Calculated properties

crystal & space group & method & Pa-projected spin moment magnitude from a calculation with spin-orbit coupling [μB] & total spin moment M_spin with spin–orbit coupling (SOC) [μB per formula unit] \\
\hline
orthorhombic Cl8Li2PaSr & Cmmm & r²SCAN+rVV10 & 0.85 & 0.93 \\